DFT results

With r²SCAN+rVV10, we obtain for the Ruddlesden-Popper phase Ca3Zr2O7 (stress-free crystal, space group 36 (Cmc21), undistorted RP cell directions, a no longer than b) (remark: not checked against measurements) a mean polar displacement Δ_Zr along a of 0.043 Å, a mean polar off-centring of zirconium along the b axis of 0.043 Å, a polar displacement parallel to c averaged over zirconium sites of 0.000 Å and a P_ion (formal charges) of 15.3 μC/cm².
Calculations on the Ruddlesden-Popper phase Sr3Zr2O7 (stress-free crystal, space group 36 (Cmc21), undistorted RP cell directions, a no longer than b) with r²SCAN+rVV10 (remark: not checked against measurements) yield a mean polar displacement Δ_Zr along a of 0.015 Å, a mean polar off-centring of zirconium along the b axis of 0.015 Å, a polar displacement parallel to c averaged over zirconium sites of 0.000 Å and a P_ion (formal charges) of 5.4 μC/cm².